Calculated properties

Formula, Space group, System, Functional, Lowest zone-centre optic mode frequency (negative when imaginary) [cm-1]
GaSb3Se4Te2, -, atomically thin sheet, PBE, 23.11
Hf5Al2C3, R-3m, -, SevenNet-l3i5 (machine-learned potential), 37.69
Al2As3Ga, P3m1, -, PBEsol, 60.31
HfO6Pb2Sn, Pmm2, -, MACE-MPA-0 (machine-learned potential), -62.04
zirconium disulphide (ZrS2), P42/nmc, -, r²SCAN, -72.36
As4Ge3, I-43d, +0.8% equibiaxial strain in (001), PBEsol, 38.98
Fe3Ni4Pd2Pt3, Pmm2, -, PET-OMat-S (machine-learned potential), 72.57
CoCu2Ni2, R3m, -, EAM (force field), 74.91